DFT results

Within r²SCAN+rVV10, tricarbonyl(trimethylenemethane)ruthenium adsorbed on a full inhibitor layer of aniline (bound by aniline + OH* → C6H6N* + H2O; 2.7 per nm²) on a-TiO₂ (4.1 OH/nm²) (1.46 nm² cell) (remark: one patch of a glass that a learned potential made) is found to have a shortest H–Ti distance between the molecule and the surface (H in the molecule, Ti in the surface) of 2.84 Å, a Δz of the precursor's Ru from the undisturbed layer's top heavy atom, positive above it of -0.3 Å and a net charge of the adsorbed molecule by Bader charge analysis of -0.03 e.